First-principles data

* O-deficient orthorhombic Pca2_1 ZrO$_2$ with uncompensated vacancies on 1.56% of the O sites, Zr$_{32}$O$_{63}$ supercell of a (001) film at -2% biaxial strain, uniform switching path where polar and spacer layers trade places in function: DFT-LDA (remark: not checked against measurements) energy barrier for polarization reversal 37.0 meV per formula unit, end-point energy difference of the switching path (final minus initial) at fixed dopant arrangement 3.9 meV per formula unit, c-axis spontaneous polarization, half the polarization change on switching 62.6 μC cm⁻²
* O vacancy near the interface of amorphous HfO$_2$ on one-layer WSe$_2$, interface 1, depth 4.6 Å into a-HfO$_2$, 4 hafnium neighbors: HSE06+D3(BJ) (remark: one site in one model; a lower structure may be missing; this method missed its lab check; includes rebonding) offset ΔQ of the potential energy minima in the configuration coordinate diagram, +2/0 17.6 amu^½ Å
* the reaction TaH2Cp2* → TaHCp2* + H* on N-terminated ε-TaN(10-11): optB88-vdW//rev-vdW-DF2 (remark: the same calculation in rev-vdW-DF2 missed its lab check; an adsorbate's ring lies on the surface, and has nearly left its metal) forward barrier E$_a$,fwd, referenced to the adsorbed reactant 0.28 eV
* subsurface interstitial Cl under the Si-terminated C49-TiSi2(021) surface, axes a < c < b, 1.2 Cl atoms/nm², most stable site up to 2.37 Å deep: BEEF-vdW on rescaled rev-vdW-DF2 geometries (remark: the same calculation in rev-vdW-DF2 missed its lab check on pure metals; the real surface would probably be partly covered by its own adatoms; metastable, as a structure with a displaced host atom lies over 1 eV lower) chlorine incorporation energy for μ_Cl = E(HCl) − ½ E(H$_2$) (gas-phase references, negative if exothermic) 5.59 eV, ΔE relative to on-surface Cl 6.86 eV
* PH$_2$(ads) → PH(ads) + H(ads) on the Cu(111) surface: harmonic transition-state theory on r2SCAN+rVV10//rev-vdW-DF2 (remark: the same calculation in rev-vdW-DF2 missed its lab check on barriers) lg(k$_{fwd}$/s⁻¹) at 200 °C 8.2, lg(k$_{fwd}$/s⁻¹) at 300 °C 9.0, lg(k$_{fwd}$/s⁻¹) at 400 °C 9.6, common logarithm of the rate constant of the back reaction in s⁻¹ per site, at 300 °C and unit coverages 7.0
* Si-O bond rupture in the Si(C$_6$H$_5$)(OH)$_2$-OSiH$_3$ model cluster by H$_3$PO$_4$-assisted water attack in aqueous solution, representing a low-k film or a silane monolayer, 3 added explicit waters, c(etchant) = 1 mol/L, along the associative path: PBE0-D3(BJ)/SMD//B3LYP-D4 (remark: this method missed its lab check; the change with temperature is unreliable) log10 of the Eyring rate constant per bond (s⁻¹) at 80 °C and 1 M etchant -0.8, log10 of the Eyring rate constant per bond (s⁻¹) at 160 °C and 1 M etchant -0.5
* isolated slab with 6 metal-atom layers built from bulk P42/nmc Hf$_{0.5}$Zr$_{0.5}$O$_2$ in the (101) orientation, indexed on a 3.6 × 3.6 × 5.2 Å cell, Hf and Zr in alternate planes, with 2 H2O taken up on each face, doped with 1 Ge for Hf per 45 Å² cell, dopants in the middle layers: PBEsol on r2SCAN+rVV10 geometries (remark: not checked against measurements; sensitive to the arrangement of H; its sign can depend on which middle layer the dopants took) change in vacuum level difference upon doping (initially higher-E$_{vac}$ face minus initially lower-E$_{vac}$ face) -0.08 eV
* amorphous oxide with a metal composition of In:Ga:Zn = 2:1:3, O atom (bonded to 2 Ga and 1 Zn; 3.14 Å from the defect) at an O vacancy (charge 0; the missing O was bonded to 3 In; nearest metals In at 1.9 Å, In at 2.0 Å, In at 2.6 Å, Ga at 2.7 Å and Ga at 3.2 Å): LAK on r2SCAN geometries (remark: such values missed their lab check; a learned potential made the glass) ¹⁷O NMR quadrupolar coupling parameter C_Q 4.39 MHz
* Ni(C2H4)Cl adsorbed on Al-terminated NiAl(100): optB88-vdW//rev-vdW-DF2 (remark: the same calculation in rev-vdW-DF2 missed its lab check) E$_f$ (vs. Ni(s), CH$_4$(g), HCl(g), H$_2$(g)) -1.59 eV
* α-Al2O3 (R-3c), C on Al's site next to Zn on Al's site, charge +2, spin 1, about C1 symmetry, nucleus: Zn with 5 O at 1.92 to 2.12 Å, part of the defect, 1.96 Å from the atom with the most spin: r2SCAN on HSE06 geometries (remark: the sign means little, as η is near 1) quadrupole coupling constant of ⁶⁷Zn -18.0 MHz
* an N vacancy with added F near the interface of Al2SiO5 on GaN(0001), 0.8 Å into the GaN from interface 2, the N face, (000-1), of GaN against Al2SiO5: r2SCAN meta-GGA (remark: one site in one model; includes a wider rearrangement of the stack; its depth differs with its charge; the same calculation in HSE06 missed its lab check) (+2/0) charge transition level above the VBM of GaN 2.01 eV
* bare Co(0001) slab, C atom (bonded to 2 H and 2 C; one of 2 alike) of intact adsorbed tricarbonyl(1,3-cyclohexadiene)ruthenium, adsorbate coverage of 1.19 per nm²: PBEsol ΔSCF on r2SCAN+rVV10 geometries (remark: not checked against measurements; the hole is probably overscreened in this small cell; a charge-transfer final state, so the main line may lie higher) core-level C 1s binding-energy shift (relative to C bonded to 2 H and 2 C in gaseous Ru(chd)(CO)3, after adding the adsorbate-free surface's work function) -0.74 eV
* Zr substituting for one Si atom in the outermost atomic layer of Si-terminated IrSi(011), unit cell with b < a < c: r2SCAN+rVV10 on rescaled rev-vdW-DF2 geometries (remark: the same calculation in rev-vdW-DF2 missed its lab check on pure metals) Zr-for-Si substitution energy vs. solid zirconium and silicon -0.28 eV
* reaction HCOOH* → COOH* + H* on Ru(0001) precovered with 1.3 DMPD per nm², 1.59 nm² cell, dmpd: 2,4-dimethylpentadienyl: rev-vdW-DF2 (remark: this method missed its lab check on clean surfaces' barriers; the saddle has no imaginary mode on a rigid slab) forward barrier E$_a$,fwd, referenced to the adsorbed reactant 0.26 eV, reverse barrier referenced to the products adsorbed separately 1.04 eV
* freestanding Hf$_{0.5}$Zr$_{0.5}$O$_2$ membrane with (101) faces and 16 cation layers, derived from the polar oIII polymorph (Pca2_1), polar axis along c, alternating Hf and Zr planes, clean surfaces: r2SCAN+rVV10 (remark: not checked against measurements; it may have no barrier to the lower form; only metastable) vacuum-level shift on going from the negatively to the positively polarised face -4.01 eV
* gaseous SnF2Cl2, name: dichlorodifluorotin: binary-encounter-Bethe (BEB) theory on G0W0 levels//ωB97X-D3(BJ) (remark: not checked against measurements) total ionization cross section at an incident electron energy of 15 eV 0.588 Å², total ionization cross section at an incident electron energy of 20 eV 3.03 Å², total ionization cross section at an incident electron energy of 30 eV 6.78 Å², total ionization cross section at an incident electron energy of 50 eV 10.2 Å², total ionization cross section at an incident electron energy of 70 eV 11.2 Å², total ionization cross section at an incident electron energy of 100 eV 11.2 Å²
* transition state in the aqueous oxidation of the Si-H bond of SiH2(GeH3)-H (a cluster model of SiGe) by H2SO5, 3 further explicit waters, etchant at 1 mol/L, its parts already together, one-step oxidation; at this point: Si-O forms, H-O forms, Si-H breaks, O-O breaks and 2 H transfers: ωB97M-V/SMD//B3LYP-D4 (remark: probably too high, as this functional overestimates saddles with a long O-O bond) Wiberg bond index of the Si–H bond to the leaving group 0.62, IAO-derived charge of the silicon center 0.48 e, IAO atomic charge on the departing H atom -0.01 e, WBI of the forming Si–O bond 0.11
* single silver adatom on platinum (111) subjected to 3% in-plane biaxial compression: transition-state theory on r2SCAN+rVV10 (remark: not checked against measurements; the program warned about an electronic state) hopping rate per path in the easiest direction at 25 °C 3.5e+10 s⁻¹
* HfO$_2$ in the tetragonal P42/nmc phase with 9.38% scandium and 9.38% vanadium substitution on the cation sublattice, σ = 0, single SQS configuration, Hf$_{26}$Sc$_3$V$_3$O$_{64}$: r2SCAN+rVV10 (remark: this method missed its lab check; the tetragonal cell is distorted, and is tetragonal only on average; the cell is held, and may deform if free; linear only in small fields) mean strain-clamped static permittivity, electronic plus ionic 41.6, minimum principal static dielectric constant (clamped, constant strain) 20.2, second-largest principal static permittivity at constant strain 46.4, maximum principal value of the clamped static dielectric tensor (constant strain) 58.3
* rhombohedral BaTiO$_3$, P$_{\mathrm{i}}$, best-case growth conditions for incorporation, μ_P = -0.31 eV with the elemental standard state as zero: r2SCAN with HSE06 band edges (remark: a lower state may be missing; an unsure finite-size correction; not checked against measurements) formation energy in the +5 charge state with the Fermi level at the valence band maximum -7.77 eV
* reaction Hf(CH3)2Cp2* + H* → Hf(CH3)2(Cp)* + CpH* on Hf/N-terminated HfN(100): r2SCAN+rVV10//rev-vdW-DF2 (remark: the same calculation in rev-vdW-DF2 missed its lab check; an adsorbed state has a lower form, perhaps behind a barrier; the saddle is only one stage's, and another may be higher; a lower minimum lies just before the saddle; DFT didn't follow the whole path) activation energy relative to the separately adsorbed reactants 1.24 eV
* gas-phase dissociation W(CO)5(py)⁺ → W(CO)4(py)⁺ + CO, py: pyridine: ωB97M-V//ωB97X-D3(BJ) (remark: not checked against measurements; far from the other functionals) fragmentation energy at 0 K 1.59 eV
* ferroelectric LiNbO3 (R3c), Re on Li's site: DD-RSH-CAM (remark: spin-orbit coupling matters here, and is left out; less sure for a partly filled d or f shell) (3+/2+) defect level above the top of the valence band 4.60 eV, (3+/2+) defect level below the bottom of the conduction band 1.59 eV, (2+/0) defect level above the top of the valence band 4.87 eV, (2+/0) defect level below the bottom of the conduction band 1.32 eV
* hydroxylated monoclinic ZrO$_2$ (-111) facet with 4.5 μ-OH groups per nm², C atom (bonded to 2 O, and to O and Zr of the surface) of intact adsorbed CO2, adsorbate coverage of 0.75 per nm²: r2SCAN on r2SCAN+rVV10 geometries (remark: a bond of the surface opens; less sure, as electrons probably drifted into a level that the hole pulls down) Bader charge on C in the core-hole state, including the charge of the hole 0.93 e, increase in the adsorbate's Bader electron population with the core hole (an overestimate of the charge transfer) 0.84
* amorphous InGaZnO4 of low density (5.53 g/cm³), O atom (bonded to 2 In and 1 Zn; 3.61 Å from the defect) at an O vacancy with one H 2.6 Å away (charge -1; as H on metal; the missing O was bonded to 2 In and 1 Zn; the metals nearest to the vacant site are In at 1.5 Å, In at 1.9 Å, Zn at 3.3 Å, Zn at 3.4 Å and Zn at 3.5 Å): r2SCAN meta-GGA (remark: such values missed their lab check; a learned potential made the glass; the structure isn't a minimum in HSE06; metals trap two of the electrons, and in HSE06 such forms are almost never as stable as charge +1) ¹⁷O NMR quadrupolar coupling parameter C_Q 5.31 MHz, electric field gradient asymmetry parameter 0.60
* adsorbate-free Re(0001) surface, ordered monolayer of the thiol C6H6S (R-SH → RS* + ½ H2, R = phenyl), molecular coverage 3.81 nm⁻², 2 per periodic cell: rev-vdW-DF2 (remark: this kind of calculation missed its lab check; such changes were mostly too negative; a ring has leant over, and binds through its carbons) work function change upon coating -1.66 eV
* clean Ge(100) surface with the p(2×2) buckled-dimer reconstruction, one impact of a neutral 50 eV Ar atom, perpendicular incidence, nominal impact point 0.1 Å from the topmost Ge, incidence axis 0.10 Å from Ge in the top layer and 1.87 Å from Ge 1.6 Å below that layer, T$_s$ = 0 K, depth zero at the host's topmost atom and increasing into the bulk: r2SCAN molecular dynamics (remark: one trajectory, not a mean) nearest-neighbor distance d$_{NN}$ of the projectile at 0.8 fs 3.87 Å, nearest-neighbor distance d$_{NN}$ of the projectile at 5 fs 3.22 Å, nearest-neighbor distance d$_{NN}$ of the projectile at 9.2 fs 2.58 Å, nearest-neighbor distance d$_{NN}$ of the projectile at 13.5 fs 1.94 Å, nearest-neighbor distance d$_{NN}$ of the projectile at 18.2 fs 1.36 Å, nearest-neighbor distance d$_{NN}$ of the projectile at 20.3 fs 1.31 Å
* gas-phase ion-pair formation e⁻ + Nb(SiMe3)Cl4 → NbCl4⁻ + SiMe3⁺ + e⁻: PBE0-D3(BJ)//ωB97X-D3(BJ) (remark: not checked against measurements) thermochemical threshold at 0 K 5.26 eV
* SiO$_2$ on (11-20)-oriented SiC (4H polytype), O vacancy (charge 0; 1.7 Å into the amorphous SiO2 from the interface; nearest its centre are Si at 1.5 Å, Si at 1.6 Å and O at 2.5 Å) in a stack: PBEsol on HSE06 geometries (remark: atoms' shifts narrowly missed their lab check; one small model of the interface) initial-state Si 2p BE with the defect minus that without it, for one atom 1.5 Å from the defect center -0.16 eV, initial-state Si 2p BE with the defect minus that without it, for one atom 1.6 Å from the defect center -0.16 eV, defect-induced O 1s XPS binding energy shift in the initial-state approximation, averaged over the 2 atoms forming the lower-valued of 2 sets located 2.5 Å from the center of the defect 0.03 eV, initial-state contribution to the defect-induced O 1s binding-energy shift ΔE$_B$ of an individual atom 2.5 Å from the defect center (algebraically higher of 2 distinct shifts at that distance) 0.07 eV, initial-state C 1s BE with the defect minus that without it, for one atom 2.7 Å from the defect center -0.01 eV, initial-state Si 2p BE with the defect minus that without it, for one atom 2.9 Å from the defect center -0.04 eV
* parallel bilayer of CdI2-type ZnI2 in AbC CaB stacking, registry given bottom first, anions in caps: optB86b-vdW (remark: not checked against measurements; sensitive to the choice of valence shells) ΔE relative to AbC AbC stacking 73.42 meV per unit cell, vdW gap d$_{vdW}$ (atomic plane to atomic plane) 4.145 Å
* interstitial hydrogen near the interface between amorphous Al$_2$O$_3$ and bixbyite In$_2$O$_3$(001), 0.9 Å into the bixbyite In2O3 from interface 1, bonded to 1 O at charge +1, bonded to 1 Al + 1 In at charge -1: HSE06 hybrid DFT (remark: one site in one model; a metastable level; this method missed its lab check) 0/-1 ionization level above the VBM of bixbyite In$_2$O$_3$ 1.86 eV, transition level below conduction band of bixbyite In2O3 (0/-1) 0.74 eV, thermodynamic transition level ε(0/-1) relative to the valence band maximum of amorphous Al$_2$O$_3$ 2.03 eV, trap level (0/-1) below E$_C$ of a-Al$_2$O$_3$ 3.41 eV
* (001)-oriented monoclinic HfO$_2$ on amorphous SiO$_2$, Hf atom (bonded to 5 O at 1.94 to 2.21 Å; 2.7 Å from the defect's centre; 1.3 Å into the monoclinic HfO2 from the interface) at interstitial H (charge +1; 0.5 Å into the amorphous SiO2 from the interface) in a stack: HSE06 ΔSCF (remark: atoms' shifts narrowly missed their lab check; one small model of the interface; the frozen core made Hf's shifts 21% too large in test molecules) defect-induced shift in the Hf 4f binding energy of the same atom 1.06 eV